DFT results

Q: What does r2SCAN give for a neutral vacant Ge site in orthorhombic HfGe2SiO8 in Cmmm (vs. pure elements, 24 atoms/cell) (remark: doubtful: it includes the strain energy of another functional's geometry)?
A: The ΔEf is 10.63 eV.

Task: estimate the r2SCAN+rVV10 result for a neutral vacant Si site (site 3 of 4) in trigonal GeSi4C4Sn in P3m1 (vs. pure elements, 30 atoms/cell) (remark: doubtful: it includes the strain energy of another functional's geometry).
Answer: ΔEf 4.21 eV

Task: estimate the AM05 result for a neutral vacant W site in tetragonal WRuO4 in P-421m (vs. pure elements, 24 atoms/cell) (remark: doubtful: it includes the strain energy of another functional's geometry).
Answer: ΔEf 4.25 eV

Task: estimate the PBEsol+D3 result for a neutral vacant S site in corundum-type diindium trisulfide (In-rich case, periodic cell with 30 atoms) (remark: doubtful: it includes the strain energy of another functional's geometry).
Answer: ΔEf 0.98 eV

Q: What does PBE give for a neutral vacant Mg site in monoclinic MgZn3O4 in Pm (vs. pure elements, 32 atoms/cell)?
A: The ΔEf is 7.93 eV.

Q: What does PBE+D3(BJ) give for a neutral vacant Si site in monoclinic GeSiO4 in P21/c (vs. pure elements, 36 atoms/cell) (remark: doubtful: it includes the strain energy of another functional's geometry)?
A: The ΔEf is 14.11 eV.

Task: estimate the PBEsol result for a neutral Ga interstitial in triclinic InGaPAs in P1 (vs. pure elements, 24 atoms/cell) (remark: doubtful).
Answer: ΔEf 2.08 eV

Task: estimate the SCAN result for a neutral vacant In site (site 1 of 4) in monoclinic In4AlAs5 in Cm (vs. pure elements, 30 atoms/cell) (remark: doubtful: it includes the strain energy of another functional's geometry).
Answer: ΔEf 3.64 eV

Q: What does PBE give for a neutral vacant Lu site in rhombohedral RbLuSe2 in R-3m (vs. pure elements, 28 atoms/cell)?
A: The ΔEf is 8.06 eV.

Q: What does PET-OMAD-S (machine-learned potential) give for a neutral vacant Si site (site 1 of 4) in monoclinic HfTi3Si4 in Pm (vs. pure elements, 32 atoms/cell)?
A: The ΔEf is 2.46 eV.

Task: estimate the LAK result for a neutral vacant Si site (next to 1 Ge and 3 Si) in trigonal Si4Ge3Sn in P3m1 (vs. pure elements, 32 atoms/cell) (remark: doubtful: it includes the strain energy of another functional's geometry).
Answer: ΔEf 0.67 eV

Q: What does PW91 give for a neutral vacant Ge site (site 1 of 3) in tetragonal Ge5C in I-4m2 (Ge-rich case, periodic cell with 30 atoms) (remark: doubtful: it includes the strain energy of another functional's geometry)?
A: The ΔEf is -0.30 eV.

Task: estimate the PBEsol result for a neutral Nb-on-Ta antisite in TiTaNb2C2 in P3m1 (24-atom cell, from the pure elements).
Answer: ΔEf 0.15 eV

Task: estimate the PET-OMat-S (machine-learned potential) result for a neutral Hf-on-Ti antisite in tetragonal HfTiO4 (hafnium titanate) in I-4m2 (vs. pure elements, 30 atoms/cell).
Answer: ΔEf -1.56 eV

Q: What does PBE give for a neutral vacant P site (site 2 of 3) in monoclinic In4AlP3Sb2 in Cm (vs. pure elements, 30 atoms/cell) (remark: doubtful: it includes the strain energy of another functional's geometry)?
A: The ΔEf is 2.01 eV.

Q: What does r2SCAN give for a neutral vacant Y site in α-yttrium dicarbide (C-rich case, periodic cell with 24 atoms)?
A: The ΔEf is 3.63 eV.

Q: What does LDA give for a neutral vacant Ga site in trigonal In2GaAs3 in P3m1 (vs. pure elements, 24 atoms/cell) (remark: doubtful: it includes the strain energy of another functional's geometry)?
A: The ΔEf is 3.18 eV.

Q: What does r2SCAN+D3(BJ) give for a neutral vacant C site in triclinic Na2CO3 (disodium carbonate) in P-1 (vs. pure elements, 36 atoms/cell) (remark: doubtful: it includes the strain energy of another functional's geometry)?
A: The ΔEf is 6.80 eV.

Q: What does optB88-vdW give for a neutral H interstitial in NbP in I41md (36-atom cell, P-rich) (remark: doubtful: it includes the strain energy of another functional's geometry)?
A: The ΔEf is -0.21 eV.

Q: What does r2SCAN+rVV10 give for a neutral vacant O site in tetragonal BeO (beryllium monoxide) in P42/mnm (O-rich case, periodic cell with 32 atoms) (remark: doubtful: it includes the strain energy of another functional's geometry)?
A: The ΔEf is 8.03 eV.

Task: estimate the PBE result for a neutral Hg-on-Ti antisite in A15 Ti3Hg in Pm-3n (32-atom cell, Ti-rich).
Answer: ΔEf 1.63 eV

Q: What does BLYP give for a neutral vacant Sc site (site 1 of 2) in rhombohedral YSc2InN4 in R3m (vs. pure elements, 32 atoms/cell) (remark: doubtful: it includes the strain energy of another functional's geometry)?
A: The ΔEf is 9.06 eV.

Task: estimate the revPBE+D3 result for a neutral vacant As site (site 2 of 3) in orthorhombic Al3PAs2 in C222 (vs. pure elements, 24 atoms/cell) (remark: doubtful: it includes the strain energy of another functional's geometry).
Answer: ΔEf 4.25 eV

Task: estimate the PBE result for a neutral Cr-on-Nb antisite in tetragonal NbW2CrP2 in P4mm (vs. pure elements, 24 atoms/cell).
Answer: ΔEf 0.93 eV

Q: What does PBEsol give for a neutral Ru-on-Ta antisite in rhombohedral Ti2TaNbRu4 in R-3m (vs. pure elements, 32 atoms/cell)?
A: The ΔEf is 1.10 eV.

Q: What does MACE-MPA-0 (machine-learned potential) give for a neutral Ge-on-Si antisite in tetragonal MoGeSi in I4mm (vs. pure elements, 27 atoms/cell)?
A: The ΔEf is 0.57 eV.

Task: estimate the r2SCAN+D4 result for a neutral Ga-on-B antisite (site 1 of 3) in monoclinic GaAl2B3N6 in Cm (vs. pure elements, 36 atoms/cell) (remark: doubtful: it includes the strain energy of another functional's geometry).
Answer: ΔEf 2.76 eV

Q: What does PBE+D3(BJ) give for a neutral S-on-Ga antisite (site 8 of 8) in Ga8Se7S in P3m1 (48-atom cell, from the pure elements)?
A: The ΔEf is 2.33 eV.

Q: What does SevenNet-0 (machine-learned potential) give for a neutral vacant W site (site 2 of 2) in monoclinic Ti2W2Cu in Cm (vs. pure elements, 25 atoms/cell) (remark: doubtful: it relaxed to a cell whose proportions differ from the given one's by over 8%)?
A: The ΔEf is 1.96 eV.

Task: estimate the MACE-MPA-0 (machine-learned potential) result for a neutral vacant N site (next to 3 Ge) in rhombohedral Si3Ge3N8 in R3 (vs. pure elements, 28 atoms/cell).
Answer: ΔEf 1.68 eV

Q: What does SevenNet-l3i5 (machine-learned potential) give for a neutral Ge vacancy in hexagonal GeSb2Te4 in R-3m (28-atom cell, from the pure elements)?
A: The ΔEf is 1.10 eV.

Q: What does PET-OMat-S (machine-learned potential) give for neutral H in an interstitial position in orthorhombic Al6P5As in Pmm2 (vs. pure elements, 24 atoms/cell)?
A: The ΔEf is 1.49 eV.